First-principles data

hexagonal gallium nitride, nitrogen interstitial paired with a substitutional phosphorus impurity at the nitrogen site (N_i–P_N), charge 0, spin 1/2, about Cs symmetry, nucleus: Ga with 4 N at 1.90 to 1.94 Å and 1 P at 2.67 Å, 2.67 Å from the atom with the most spin, mean of 2 alike
functional: PBEsol on HSE06 geometries
e²qQ/h for ⁶⁹Ga: 34.0 MHz
Voronoi spin population of the atom: 0.014 electrons